Simulation summary

We ran PBEsol on In substituting for Si (In_Si) (site 1 of 7) in rhombohedral ordered Ge0.125Si0.875 [R3m] (site fraction 1/28) and found that its substitution energy E_sub is 1.2 eV.
We ran PET-MAD-S 1.6 (machine-learned potential) on Ga substituting for Ge (Ga_Ge) in trigonal ordered Ge0.2Si0.8C [P3m1] (site fraction 1/4) and found that its substitution energy E_sub is 0.4 eV.
When Hg substituting for B in calcite-type InBO3 [R-3c] (1 in 8) is calculated with r²SCAN, the substitution energy E_sub is 10.1 eV.
When P substituting for S (P_S) in cubic cadmium sulphide [F-43m] (site fraction 1/16) is calculated with PBE (remark: doubtful), the substitution energy E_sub is 2.3 eV.
We ran PBE on Hg substituting for Al in Li2PdAl [F-43m] (1 in 8) (remark: doubtful) and found that its substitution energy E_sub is 0.3 eV.
When O substituting for N (O_N) (site 2 of 4) in alpha-silicon nitride (site fraction 1/16) is calculated with PBEsol+D3(BJ) (remark: doubtful: it includes the strain energy of another functional's geometry), the substitution energy E_sub is 1.7 eV.
We ran rev-vdW-DF2 on Ga substituting for Si (Ga_Si) (next to 6 Co, 1 Rh and 6 Si) in rhombohedral RhCo3Si4 (rhodium cobalt silicide) [R3] (site fraction 1/16) (remark: doubtful: it includes the strain energy of another functional's geometry) and found that its substitution energy E_sub is 0.4 eV.
When Ge substituting for P in hexagonal Na3P [P63/mmc] (1 in 6) is calculated with r²SCAN, the substitution energy E_sub is 2.0 eV.